PET-OMAD-S (machine-learned potential) gives the (10-10) surface of CaVGe3 in P63/mmc (15.9 Å film) a specific surface energy of 0.92 J m-2.

r2SCAN+SOC gives a (111) slab of cubic Mg3Ga in #221 (thickness t = 7.5 Å) a specific surface energy of 0.63 J m-2.

BLYP predicts that a (001) slab of cubic YGaF6 in #225 (thickness t = 4.1 Å) (remark: doubtful: it includes the strain energy of another functional's geometry) has a specific surface energy of 0.77 J m-2.

vdW-DF3-opt1 gives the (100) surface of Ti2Mo2N3 in I4/mmm (8.4 Å film) (remark: doubtful: it includes the strain energy of another functional's geometry) a specific surface energy of 2.03 J m-2.

r2SCAN+SOC predicts that the (001) surface of CaLa4N4 in I4/m (10.5 Å film) (remark: doubtful: it includes the strain energy of another functional's geometry) has a specific surface energy of 0.49 J m-2.

DFT-HSE06 gives a (100) slab of monoclinic Au9Sn in #12 (thickness t = 9.3 Å) (remark: doubtful: it includes the strain energy of another functional's geometry) a specific surface energy of 0.95 J m-2.

PET-OMat-S (machine-learned potential) gives the (110) surface of Sc2InAlN4 in P4mm (6.7 Å film) a specific surface energy of 0.81 J m-2.

DFT-HSE06 gives a (001) slab of orthorhombic CsAuTe in #51 (thickness t = 14.5 Å) a specific surface energy of 0.07 J m-2.